First-principles data

PBEsol ΔSCF on r2SCAN geometries gives B on C's site next to Be on C's site in C (Fd-3m) (charge -1, atom: C with 3 C at 1.50 to 1.54 Å and 1 Be at 1.60 Å, 1.6 Å from the defect) (remark: such values missed their lab check; one k-point can split like atoms by about 0.3 eV) a C 1s core-level shift relative to the perfect crystal of -2.87 eV.
PBEsol ΔSCF on r2SCAN+rVV10 geometries predicts that a C atom (in C12H29N3Ta; bonded to 3 H and C; one of 7 alike) of the adsorbed product of the step O-H* + Ta(NtBu)(NEt2)3 → O-Ta(NtBu)(NEt2)2* + HNEt2 on a-InGaZnO4 with OH coverage of 6.9 nm⁻² (0.86 nm⁻² coverage) (remark: not checked against measurements; one small patch, and a learned potential made the glass; the surface is metastable, as it has a lower form; the product may have lower forms) has a core-level C 1s binding-energy shift (relative to C bonded to 3 H and C in gaseous Ta(NtBu)(NEt2)3, C-C 1.53 Å) of -0.51 eV.
r2SCAN ΔSCF on r2SCAN+rVV10 geometries gives a C atom (in C6H6N; bonded to H and 2 C; one of 4 alike) of reacted aniline (split into C6H6N (on Si) and H (on N)) on beta-Si3N4 (10-10) (clean surface) (0.76 nm⁻² coverage) (remark: not checked against measurements; other products may be lower; less sure, as electrons probably drifted into a level that the hole pulls down) a core-level C 1s binding-energy shift (relative to C bonded to H and 2 C in gaseous aniline, a weighted mean over 5 such atoms) of 1.07 eV and a final-state (screening) part of the C 1s shift (relative to C bonded to H and 2 C in gaseous aniline, a weighted mean over 5 such atoms) of -1.19 eV.
HSE06 ΔSCF gives a C atom (bonded to 1 H at 1.08 Å and 3 C at 1.62 to 1.66 Å; 1.2 Å from the defect's centre; 0.9 Å into the 4H-SiC from the interface at the Si face (0001) of 4H-SiC) at a regular C-C bond with added 2 F (charge -2; 0.2 Å into the amorphous SiO2 from the interface at the Si face (0001) of 4H-SiC) in a stack of polar-face SiO2/4H-SiC interface model 4 (remark: atoms' shifts narrowly missed their lab check; one small model of the interface; the passivant doesn't stay bonded at the defect) a C 1s binding energy shift with respect to the same atom without the defect of -1.37 eV.
PBEsol ΔSCF on r2SCAN+rVV10 geometries gives a C atom (in CH2Zn; bonded to 2 H and Zn) of the adsorbed product of the step O-ZnMe* + H → O-Zn(CH2)* + H2 (earlier: ZnMe2 binds at O-H and loses Me as CH4) on hydroxylated α-cristobalite SiO2(101) (single silanols, 4.9 OH/nm²) (0.61 nm⁻² coverage) (remark: not checked against measurements; the product may have lower forms; less sure, as electrons probably drifted into a level that the hole pulls down; about the mean of a spin-split line) a core-level C 1s binding-energy shift (relative to C bonded to 3 H and Zn in gaseous ZnMe2) of 0.52 eV.
RPBE ΔSCF on r2SCAN+rVV10 geometries predicts that a C atom (in a molecule with no bond to the surface; bonded to H, N and 2 C; one of 2 alike) of intact adsorbed SiH3(NiPr2) on bare (111)-oriented iridium surface (0.98 nm⁻² coverage) (remark: not checked against measurements; at best metastable, as a reacted form is lower) has a core-level C 1s binding-energy shift (relative to C bonded to H, N and 2 C in gaseous SiH3(NiPr2), after adding the adsorbate-free surface's work function) of -1.27 eV.
r2SCAN ΔSCF on r2SCAN+rVV10 geometries predicts that a C atom (bonded to O and 2 C, and to Ru of the surface; C-O 1.39 Å, C-C 1.46 to 1.51 Å, C-surface Ru 2.32 Å; one of 2 alike) of intact adsorbed Ru(acac)3 on bare (0001)-oriented ruthenium surface (0.63 nm⁻² coverage) (remark: not checked against measurements; partly dissociated, with a bond stretched by over 18%) has a XPS chemical shift of C 1s vs. C bonded to 4 H in CH4(g) (adsorbate-free surface work function added) of -0.59 eV, an initial-state C 1s binding energy shift (vs. C bound to 4 H in gaseous CH4, work function of the adsorbate-free surface added) of 3.93 eV and a final-state (FS) term of the C 1s CLS (ref. C bound to 4 H in CH4 gas, adsorbate-free surface WF added) of -4.52 eV.
r2SCAN ΔSCF gives the Sr-C pair (Sr_Hf–C_O) in ordered Hf0.5Zr0.5O2 (Pc) (polar orthorhombic phase, Hf and Zr in alternate (001) planes, charge 0, on the O site with 2 Zr at 2.04 to 2.16 Å and 1 Hf at 2.13 Å, atom: C with 2 O at 1.50 to 1.51 Å and 2 Zr at 2.12 to 2.25 Å, part of the defect) (remark: such values missed their lab check) a C 1s core-level binding energy shift relative to substitutional C on the O site in charge state -2 of 5.08 eV, a C 1s initial-state CLS vs. C_O (q = -2) of 4.46 eV and a final-state screening term in ΔEB(C 1s) relative to C_O(q = -2) of 0.62 eV.
RPBE ΔSCF on r2SCAN+rVV10 geometries gives a C atom (bonded to H and 2 C, and to Cu of the surface) of intact adsorbed acetylacetone (enol) on bare (100)-oriented copper surface (0.99 nm⁻² coverage) (remark: not checked against measurements) a core-level C 1s binding-energy shift (relative to C bonded to H and 2 C in gaseous Hacac, after adding the adsorbate-free surface's work function) of -1.54 eV.
PBEsol ΔSCF on r2SCAN+rVV10 geometries predicts that a C atom (in C11H24HfN3; bonded to H, 2 C and Hf; one of 5 alike) of reacted HfCp(NMe2)3 (turned into C11H24HfN3 (with H from the slab, on O)) on Ge(100)-2×1 surface saturated with H–Ge–Ge–OH dimers, all oriented the same way within a row (0.78 nm⁻² coverage) (remark: not checked against measurements; other products may be lower) has a C 1s BE shift from gas-phase CpHf(NMe2)3 (reference atom: C bonded to H, 2 C and Hf) of -0.74 eV.
HSE06 ΔSCF on r2SCAN geometries gives the Be-As pair (Be_Si–As_Si) in 4H-SiC (4H polytype, charge -1, on the Si site with 4 C at 1.89 to 1.90 Å, atom: C with 2 Si at 1.86 Å, 1 As at 1.88 Å and 1 Be at 1.91 Å, 1.9 Å from the defect) (remark: such values missed their lab check) a carbon 1s core-electron binding energy minus its value at the same site in the defect-free lattice of -0.52 eV and a C 1s XPS chemical shift vs. the mean of all carbon sites in the defect-free crystal of -0.49 eV.
HSE06 ΔSCF on r2SCAN+rVV10 geometries gives a C atom (bonded to H and 2 C; one of 3 alike) of intact adsorbed pyridine on amorphous HfO2 bearing 6.7 fluorine atoms per square nanometer (0.84 nm⁻² coverage) (remark: not checked against measurements; one small patch, and a learned potential made the glass; the surface is metastable, as it has a lower form) a C 1s XPS binding-energy shift relative to C bonded to H and 2 C in pyridine vapour, averaged over 3 such atoms of 0.12 eV.
PBEsol ΔSCF on r2SCAN+rVV10 geometries gives a C atom (in C6H4N3; bonded to H and 2 C; one of 4 alike) of reacted benzotriazole (split into C6H4N3 (on Zr) and H (on O)) on hydroxylated monoclinic ZrO2(-111), with 4.5 bridging OH per nm² (coverage 0.75 per nm²) (remark: not checked against measurements; other products may be lower) a core-level C 1s binding-energy shift (relative to C bonded to H and 2 C in gaseous benzotriazole, a mean over 4 such atoms) of -1.02 eV.
PBEsol ΔSCF on r2SCAN+rVV10 geometries predicts that a C atom (in C9H24HfN3; bonded to 3 H and N; C-N 1.45 Å; one of 2 alike) of reacted Hf(NEtMe)4 (split into C9H24HfN3 (on Al and N) and C3H8N (on Al)) on clean AlN(10-10) surface (0.59 nm⁻² coverage) (remark: not checked against measurements; other products may be lower) has a core-level shift of C 1s, referenced to C bonded to 3 H and N in isolated Hf(NEtMe)4, mean of 4 such atoms of 0.18 eV.
HSE06 ΔSCF on r2SCAN+rVV10 geometries gives a C atom (bonded to 2 H, C and Zn; one of 2 alike) of intact adsorbed ZnEt2 on uncovered (100) face of Si0.5Ge0.5, reconstructed into asymmetric dimers with primitive (2×2) periodicity (0.82 nm⁻² coverage) (remark: not checked against measurements; one random arrangement of the alloy; at best metastable, as a reacted form is lower) a ΔBE(C 1s) relative to C bonded to 2 H, C and Zn in gaseous ZnEt2 of -1.64 eV.
HSE06 ΔSCF on r2SCAN+rVV10 geometries gives a C atom (in C3H6O; bonded to 3 H and C; one of 2 alike) of reacted acetone (turned into C3H7O2 (with OH from the slab, on Ti)) on anatase TiO2(001) hydroxylated to 4.7 terminal OH groups/nm² (0.78 nm⁻² coverage) (remark: not checked against measurements; the real surface's full reconstruction is left out; other products may be lower) a shift in C 1s core-electron binding energy from that of C bonded to 3 H and C in gas-phase acetone of -1.02 eV.
RPBE ΔSCF on r2SCAN+rVV10 geometries predicts that a C atom (bonded to 2 H and 2 C; one of 2 alike) of intact adsorbed (benzene)(1,3-cyclohexadiene)ruthenium on bare (110)-oriented tungsten surface (0.88 nm⁻² coverage) (remark: not checked against measurements; partly dissociated, with a bond stretched by over 18%) has a core-level C 1s binding-energy shift (relative to C bonded to 2 H and 2 C in gaseous Ru(C6H6)(chd), after adding the adsorbate-free surface's work function) of 0.01 eV.
PBEsol ΔSCF on r2SCAN+rVV10 geometries gives a C atom (in CH3; bonded to 3 H, and to 2 Rh of the surface; one of 2 alike) of reacted SiMe3(NHSiMe3) (split into C4H13NSi2 (on Rh) and 2 × CH3 (on Rh)) on bare (111)-oriented rhodium surface (1.01 nm⁻² coverage) (remark: not checked against measurements; other products may be lower) a core-level C 1s binding-energy shift (relative to C bonded to 3 H and Si in gaseous SiMe3(NHSiMe3), after adding the adsorbate-free surface's work function) of -0.28 eV.
PBEsol ΔSCF on r2SCAN+rVV10 geometries predicts that a C atom (bonded to 3 C) of intact adsorbed Ru(EtCp)2 on bare cubic TaN(100), distorted (coverage 0.65 per nm²) (remark: not checked against measurements; the thin slab distorts; the surface is metastable, as it has a lower form; a lower magnetic state wasn't used; partly dissociated, with a bond stretched by over 18%; the slab is probably too thin, so it may be 0.4 eV off; a bond of the surface opens) has a core-level C 1s binding-energy shift (relative to C bonded to 3 C and Ru in gaseous Ru(EtCp)2, after adding the adsorbate-free surface's work function) of -2.36 eV.
HSE06 ΔSCF on r2SCAN+rVV10 geometries gives a C atom (bonded to 3 H and N; C-N 1.45 Å; one of 4 alike) of intact adsorbed ZrCp(NMe2)3 on Si(100)-(2×1), with one F on each dimer atom (coverage 0.85 per nm²) (remark: not checked against measurements; at best metastable, as a reacted form is lower) a C 1s CLS w.r.t. C coordinated to 3 H and 1 N in the free CpZr(NMe2)3 molecule of 0.65 eV.
PBEsol ΔSCF on r2SCAN+rVV10 geometries predicts that a C atom (in a molecule with no bond to the surface; bonded to H, 2 C and Ru; C-C 1.41 to 1.42 Å, C-Ru 2.21 Å; one of 6 alike) of intact adsorbed (benzene)(1,3-cyclohexadiene)ruthenium on hydroxyl-terminated α-Al2O3(0001) at a bridging OH coverage of 15.3 nm⁻² (0.73 nm⁻² coverage) (remark: not checked against measurements) has a core-level C 1s binding-energy shift (relative to C bonded to H, 2 C and Ru in gaseous Ru(C6H6)(chd), a mean over 6 such atoms) of -0.93 eV.
RPBE ΔSCF on r2SCAN+rVV10 geometries gives a C atom (bonded to H, 2 C and Co, and to Ni of the surface) of intact adsorbed CoCp2 on clean (010) face of orthorhombic NiSi (Pnma, shortest axis b) (0.89 nm⁻² coverage) (remark: not checked against measurements; the thin slab distorts; the surface is metastable, as it has a lower form; partly dissociated, with a bond stretched by over 18%; a bond of the surface opens) a XPS chemical shift of C 1s vs. C bonded to 4 H in CH4(g) (adsorbate-free surface work function added) of -1.69 eV.
r2SCAN ΔSCF on r2SCAN+rVV10 geometries predicts that a C atom (bonded to 3 H and C) of intact adsorbed butanal on amorphous Si2N2O with 1.7 NH2, 3.4 OH and 3.4 NH per nm² (coverage 0.85 per nm²) (remark: not checked against measurements; one small patch, and a learned potential made the glass; the surface is metastable, as it has a lower form) has a core-level C 1s binding-energy shift (relative to C bonded to 3 H and C in gaseous butanal) of -0.86 eV, an initial-state part of the C 1s shift (relative to C bonded to 3 H and C in gaseous butanal) of -0.05 eV and a final-state (screening) part of the C 1s shift (relative to C bonded to 3 H and C in gaseous butanal) of -0.81 eV.
r2SCAN ΔSCF on r2SCAN+rVV10 geometries gives a C atom (bonded to H, 2 C and Zr; one of 5 alike) of intact adsorbed ZrCp(NMe2)3 on bare (110)-oriented molybdenum surface (0.89 nm⁻² coverage) (remark: not checked against measurements; the hole is probably overscreened in this small cell; a charge-transfer final state, so the main line may lie higher) a core-level C 1s binding-energy shift (relative to C bonded to H, 2 C and Zr in gaseous ZrCp(NMe2)3, after adding the adsorbate-free surface's work function) of 0.01 eV.